Computed values

PET-OMAD-S (machine-learned potential) predicts that N2NbTi [#187] (under uniaxial strain of +3% in the [0001] direction, other dimensions fixed) has a strain energy Es of 14.01 meV/atom and a uniaxial tensile stress (negative in compression) of 15.02 GPa.
CHGNet 0.3.0 (machine-learned potential) predicts that Ca2NI [R-3m] (-3% uniaxial strain along [11-20], other dimensions held) has a strain energy Es of 8.165 meV/atom and a uniaxial tensile stress (negative in compression) of -3.722 GPa.
PET-OMAD-S (machine-learned potential) gives O5STi [#62] (biaxially strained by -0.8% in the (100) plane) a strain energy Es of 0.927 meV/atom and an average in-plane stress (tensile positive) of -1.372 GPa.
DFT (PBE) predicts that CdSSeZn [#156] (+2% equibiaxial strain in (0001), other strain components zero) has a strain energy Es of 6.375 meV/atom and an average in-plane stress (tensile positive) of 2.136 GPa.
PBE+D3(BJ) gives GaInS2 [#164] (biaxially strained by +1.5% in the (0001) plane) a strain energy Es of 3.242 meV/atom and an average in-plane stress (tensile positive) of 1.511 GPa.
DFT (r2SCAN) gives GaO6Sc3 [#146] (biaxially strained by +1% in the (0001) plane) a strain energy Es of 2.539 meV/atom and an average in-plane stress (tensile positive) of 3.846 GPa.
CHGNet 0.3.0 (machine-learned potential) gives NbO6Sr2Ti [#123] (+1.6% equibiaxial strain in (100), other strain components zero) a strain energy Es of 6.094 meV/atom and an average in-plane stress (tensile positive) of 4.570 GPa.
DFT (PBEsol) predicts that BBa3O3P [#194] (+2% equibiaxial strain in (0001), other strain components zero) has a strain energy Es of 7.337 meV/atom and an average in-plane stress (tensile positive) of 2.804 GPa.
SevenNet-0 (machine-learned potential) predicts that hcp Fe [P63/mmc] (+1.5% biaxial strain in the (10-10) plane) has a strain energy Es of 2.283 meV/atom and an average in-plane stress (tensile positive) of 1.901 GPa.
MACE-MPA-0 (machine-learned potential) predicts that B2CdO6Zr [#148] (biaxially strained by +1% in the (0001) plane) has a strain energy Es of 1.818 meV/atom and an average in-plane stress (tensile positive) of 2.536 GPa.
PBE+D3(BJ) gives Ca3AsSb [Pm-3m] (+2.4% uniaxial strain along [110], other dimensions held) a strain energy Es of 3.913 meV/atom and a uniaxial tensile stress (negative in compression) of 1.635 GPa.
MACE-MPA-0 (machine-learned potential) predicts that HfTiO4 (hafnium titanate) [#13] (+0.5% uniaxial deformation along [001]) has a strain energy Es of 0.203 meV/atom and a uniaxial tensile stress (negative in compression) of 1.150 GPa.
DFT (r2SCAN) predicts that MoP (molybdenum monophosphide) [#194] (-3% uniaxial deformation along [1-100]) has a strain energy Es of 12.38 meV/atom and a uniaxial tensile stress (negative in compression) of -9.158 GPa.
MACE-MPA-0+D3(BJ) (machine-learned potential) predicts that a sheet of As2Se3 (arsenic(III) selenide) (uniaxial strain of +1.2% in the sheet plane, transverse to the shortest primitive vector) has a strain energy Es of 0.272 meV/atom and a uniaxial stress as force per unit width (positive for tension) of 0.204 N/m.
PET-MAD-S 1.6 (machine-learned potential) predicts that B4Cr3 [#71] (biaxially strained by -1% in the (001) plane) has a strain energy Es of 3.106 meV/atom and an average in-plane stress (tensile positive) of -6.470 GPa.
MS2 gives a sheet of SnO (tin(II) oxide) (uniaxial ε = +1% along the shortest lattice translation) a strain energy Es of -0.013 meV/atom and a uniaxial stress as force per unit width (positive for tension) of -0.016 N/m.